Computed values

r2SCAN+rVV10 run on Cs3Pm3PaS8 (space group R-3m) finished: electron DOS mass mde = 0.41 m_0, effective density of states for electrons at T = 300 K = 6.6e+18 cm^-3, ΔE to next CB (same spin) = 0.27 eV, energy separation to the opposite-spin conduction band minimum = 0.07 eV, hole DOS mass mdh = 8.3 m_0, effective density of states in the valence band at 300 K = 6e+20 cm^-3
r2SCAN+U run on CsCeCrO4 (space group Imma) finished: electron DOS mass mde = 19 m_0, effective density of states for electrons at T = 300 K = 2.1e+21 cm^-3, ΔE to next CB (same spin) = 0.00 eV, energy separation to the opposite-spin conduction band minimum = 0.17 eV, effective mass of holes = 3.4 m_0, hole DOS mass mdh = 3.5 m_0
r2SCAN run on TbScGe2O7 (space group C2) finished: electron DOS mass mde = 0.48 m_0, effective density of states for electrons at T = 300 K = 8.3e+18 cm^-3, energy offset of the second conduction band from the first = 0.88 eV, effective mass of holes = 2.5 m_0, hole DOS mass mdh = 4.1 m_0, effective density of states in the valence band at 300 K = 2.1e+20 cm^-3
r2SCAN+rVV10 run on CsAgCdBr4 (space group P21/m) finished: electron DOS mass mde = 0.36 m_0, effective density of states for electrons at T = 300 K = 5.5e+18 cm^-3, energy offset of the second conduction band from the first = 1.28 eV, effective mass of holes = 1.6 m_0, hole DOS mass mdh = 5.4 m_0, effective density of states in the valence band at 300 K = 3.1e+20 cm^-3